Calculated properties

AlSCl (space group P3m1), +1.5% uniaxial strain along [1-100] | TASK | calculated direct band gap: 5.578 eV
InGaS2 (space group R3m), +0.5% uniaxial strain along [0001] | HSE12 | calculated direct band gap: 2.351 eV
PbS₂ (space group Pnnm) | DFT-HSE06 | calculated direct band gap: 1.636 eV
TaRuBi (space group F4̄3m), in the TaRuSb lattice | DFT-PBEsol | calculated direct band gap: 1.295 eV
chalcopyrite CuGaTe₂, [110] axis strained uniaxially by -3% | MGGAC | calculated direct band gap: 1.423 eV [measured: unstrained CuGaTe2 (chalcopyrite, I-42d): band gap = 1.24 eV]
MgAgAs-type LuNiSb, at 4 gigapascals | mBJ | calculated direct band gap: 1.177 eV
LiAu₂SbS₄ (space group I4̄) | DFT-HSE06 | calculated direct band gap: 0.965 eV | directionally averaged hole effective mass (harmonic mean): 0.510 m_e
SnGe₇Si₄ (space group P1), -1.6% biaxial strain parallel to (001) | HISS+SOC | calculated direct band gap: 1.486 eV | strain energy Es: 7.604 meV/atom | mean in-plane stress (negative in compression): -3.503 GPa